Calculated properties

H-capped silicon (100)-(2×1) surface, one H on each atom of the dimers, reaction Si-H* + Mo(cht)(CO)3 → Si-Mo(CO)3(cht·H)* (Mo(cht)(CO)3 = tricarbonyl(cycloheptatriene)molybdenum), lateral cell area: 1.18 nm² | HSE06-D3(BJ)//r²SCAN+rVV10 (remark: r2SCAN+rVV10 missed its lab check on barriers) | activation barrier (from the adsorbed state): 1.02 eV | transition-state energy (relative to the separated reactants): 0.35 eV
near-interfacial V_O defect with one N atom added, a-Al2O3 on a-InGa3Zn2O8, at a depth of 0.7 Å in amorphous Al2O3 from interface 1 | r2SCAN (remark: one site in one model; a lower structure may be missing; includes a wider rearrangement of the stack; not checked against measurements) | binding energy (positive if bound) relative to a free N atom (Fermi level at the VBM of amorphous InGa3Zn2O8): 1.14 eV | binding energy (positive if bound) relative to a free N atom (Fermi level at mid-gap of amorphous InGa3Zn2O8): 1.99 eV
initially bare Au(100), after adsorbing 3.0 Br per nm², removal of one surface atom as AuBr(g), 1.34 nm² cell | RPBE//r²SCAN+rVV10 (remark: not checked against measurements; an upper bound) | removal energy (at the easiest site found, with any ligands taken from the surface): 1.81 eV
gas-phase reaction [ZnMe2]2 → 2 ZnMe2 | ωB97M(2)//PBE0-D3(BJ) (remark: not checked against measurements; the dimer is a loose pair) | dissociation enthalpy at 298 K: 9.9 kJ/mol
the reaction Pt(MeCp)(CH3)2* → Pt(CH3)2* + (MeCp)* on Si-terminated PtSi(011) (axes b < a < c) | RPBE//rev-vdW-DF2 (remark: the barrier may be far too high, as the path may not begin at the reactant's lowest pose) | activation barrier from the adsorbed reactant: 0.36 eV
gas-phase dissociative ionization e⁻ + SeCl(OiPr) → Se(OiPr) + Cl⁺ + 2 e⁻ | ωB97M-V//ωB97X-D3(BJ) (remark: not checked against measurements) | thermochemical threshold energy at 0 K: 15.61 eV
initially clean Al(111) after adsorption of 7.3 N atoms per nm², reaction N(g) → N(surface), lateral cell area of 0.83 nm² | RPBE//r²SCAN+rVV10 (remark: r2SCAN+rVV10 missed its lab check; a rebuilt layer, which a real surface needn't reach) | mean reaction energy (from zero up to this coverage): -6.15 eV
adsorbate-free β-Ga2O3(010), surface Ga atom (bonded to 3 O, and to Cl of the adsorbate; 0.1 Å below the adsorbate-free surface's top heavy atom; one of 2 alike) beside the adsorbed product of the step MoO2Cl2 → MoO2Cl* + Cl*, coverage 0.73 × 10¹⁴ cm⁻² | HSE06 ΔSCF on r²SCAN+rVV10 geometries (remark: its lab check passed, but had no case like this; the surface is metastable, as it has a lower form; the product may have lower forms) | core-level Ga 2p3/2 binding-energy shift (relative to the substrate's own line): 0.67 eV
amorphous SiO2 with 4.1 OH per nm², reaction [CHO2]* + MoCl5 → Cl* + [CHO2]MoCl4 at a full inhibitor layer of HCOOH (bound by HCOOH + OH* → CHO2* + H2O; 4.1 per nm²), 1.45 nm² cell | rev-vdW-DF2//r²SCAN+rVV10 (remark: not checked against measurements; one patch of a glass that a learned potential made; the slab has a lower form) | reaction energy (from the separated reactants to the adsorbed products): -0.31 eV | reaction energy (from the separated reactants to the separated products): 0.07 eV
gaseous Rh(NO), name: nitrosylrhodium | binary-encounter-Bethe (BEB) theory on Hartree-Fock orbitals with an ωB97M-V threshold (remark: not checked against measurements; its ionization threshold is unsure; Hartree-Fock's electronic state may differ from DFT's) | total electron-impact ionization cross section at 50 eV: 8.66 Å² | total electron-impact ionization cross section at 70 eV: 9.25 Å² | total electron-impact ionization cross section at 100 eV: 9.24 Å² | total electron-impact ionization cross section at 200 eV: 7.75 Å² | total electron-impact ionization cross section at 500 eV: 4.79 Å² | total electron-impact ionization cross section at 1000 eV: 2.97 Å²
gas-phase reaction Pd(EtCp)2 → Pd(EtCp) + EtCp | PBE0-D3(BJ) (remark: a ground state's spin is unsure) | shortest Pd-C distance to the leaving ligand in the reactant: 2.359 Å | longest Pd-C distance to the leaving ligand in the reactant: 2.379 Å | total Wiberg-Mayer bond order to the leaving ligand: 0.89 | Bader charge on the leaving ligand in the reactant: -0.25 e | electronic dissociation energy to unrelaxed fragments: 284 kJ/mol
one Mo atom on free-standing monolayer 1H-WS2 with O in place of one S of the upper face | HSE06+rVV10 on r²SCAN+rVV10 geometries (remark: not checked against measurements; from below, a trap on the path costs more to leave; assumes that the spin changes freely) | barrier to pass through the sheet from where it lands (from above): 3.23 eV | barrier to pass through the sheet from where it lands (from below): 2.87 eV